Compound  System  Theory  Remark  Result
P_Si at the (114)[11̄0] symmetric tilt grain boundary in C11b MoSi₂  substituting for Si 0.2 Å from the boundary plane, one solute atom per 0.81 nm²  DFT (r2SCAN)  not checked against measurements  impurity segregation energy with respect to a substitutional lattice site in bulk MoSi₂ (negative if bound) -0.21 eV
substitutional Co on Si sites at the MoSi₂(110)/TiN(111) interface (tetragonal MoSi₂, Ti-terminated TiN)  one solute atom per 0.71 nm², matched at 4:9 surface cells, rotated by 0.1°, TiN strained by 0.9% and 0.6%  DFT (r2SCAN)  not checked against measurements; an idealized interface, with no sites tried inside the TiN  lowest segregation energy, referenced to a substitutional site in bulk MoSi₂ (negative values favour segregation) -0.97 eV
substitutional Al on a Mo site at the tetragonal MoSi₂(110)/bilayer-graphene coincidence interface  one solute atom per 0.71 nm², matched at 4:13 surface cells, rotated by 13.9°, graphene strained by 2.1% and 1.8%  r²SCAN+rVV10  not checked against measurements; an idealized interface, with no sites tried inside the graphene  lowest segregation energy, referenced to a substitutional site in bulk MoSi₂ (negative values favour segregation) -3.03 eV
substitutional Cu on Mo sites at the MoSi₂(110)/TaN(0001) interface (tetragonal MoSi₂, Ta-terminated WC-type TaN)  substituting on the most open Mo site, one solute atom per 0.71 nm², matched at 4:9 surface cells, rotated by 0.1°, TaN strained by 2.8% and 2.5%  DFT (r2SCAN)  not checked against measurements; an idealized interface, with no sites tried inside the TaN  impurity segregation energy with respect to a substitutional lattice site in bulk MoSi₂ (negative if bound) -2.41 eV
substitutional S on a Si site at the tetragonal MoSi₂(110)/β-Si₃N₄(0001) coincidence interface  one solute atom per 0.53 nm², matched at 3:1 surface cells, rotated by 29.9°, Si3N4 strained by 3.1% and 2.8%  DFT (r2SCAN)  not checked against measurements; an idealized interface, with no sites tried inside the Si3N4  lowest segregation energy, referenced to a substitutional site in bulk MoSi₂ (negative values favour segregation) -2.04 eV
S in place of Si at the coincidence heterointerface of tetragonal MoSi₂(110) and N-terminated 2H (wurtzite) AlN(0001̄)  one solute atom per 0.71 nm², matched at 4:9 surface cells, rotated by 0.1°, AlN strained by -2.8% and -3.1%  DFT (r2SCAN)  not checked against measurements; an idealized interface, with no sites tried inside the AlN  lowest segregation energy, referenced to a substitutional site in bulk MoSi₂ (negative values favour segregation) -1.28 eV
tetragonal MoSi₂(110) ∥ α-quartz SiO₂(0001) (O-terminated) coincidence interface with Al on an Mo site  substituting for Mo 1.3 Å from the interface plane, one solute atom per 1.59 nm², matched at 9:7 surface cells, rotated by 19°, SiO2 strained by 4.4% and 4%  DFT (r2SCAN)  not checked against measurements; an idealized interface, with no sites tried inside the SiO2; the partner has distorted  impurity segregation energy with respect to a substitutional lattice site in bulk MoSi₂ (negative if bound) -4.59 eV